Computed values

[DFT-PBEsol] HfZrTiN3 [I4mm, No. 107], (100)-plane biaxial strain: +2.25%: average volume per atom = 11.3 Å3/atom